Calculated properties

At the r²SCAN level, La2CuSbS5 (100) [Ima2] (terminated by a half-occupied layer of LaSbS over 2 S) shows an outer atoms move out from slab middle (Sb) of 0.05 Å, an outer atoms move out from slab middle (S) of 1.03 Å and an outer atoms move out from slab middle (La) of -0.28 Å.

At the r2SCAN+rVV10 level, the (11-20) surface of Sn3GeTe4 [R3m] (ending in half a plane of Sn2Te2 over SnGeTe2) shows an outer atoms move out from slab middle (Te) of -0.09 Å and an outer atoms move out from slab middle (Sn) of -0.23 Å.